At the DFT-HSE06 level, the silicon-oxygen pair (Si_Al–O_i) in corundum (alumina) (charge 0, spin 1/2, about C1 symmetry, nucleus: O with 4 Al at 1.86 to 1.98 Å, 4.04 Å from the atom with the most spin) (remark: this charge is never the stable one) shows an oxygen-17 hyperfine interaction tensor eigenvalue closest to zero of -14.1 MHz, an oxygen-17 hyperfine interaction tensor eigenvalue with the middle absolute value of -14.1 MHz, a ¹⁷O A-tensor eigenvalue of largest magnitude of -29.6 MHz and a core-polarisation term of the isotropic ¹⁷O HFCC of 3.79 MHz.

According to DFT-HSE06, Y on Hf's site next to interstitial Li in monoclinic HfO2 (P21/c) (charge +1, spin 1/2, about C1 symmetry, nucleus: O with 3 Hf at 2.03 to 2.18 Å, 2.75 Å from the atom with the most spin) (remark: a lower, rearranged state exists) has an oxygen-17 hyperfine interaction tensor eigenvalue closest to zero of -0.37 MHz, an oxygen-17 hyperfine interaction tensor eigenvalue with the middle absolute value of -0.82 MHz, a ¹⁷O A-tensor eigenvalue of largest magnitude of -26.1 MHz and a core-polarisation term of the isotropic ¹⁷O HFCC of 7.10 MHz.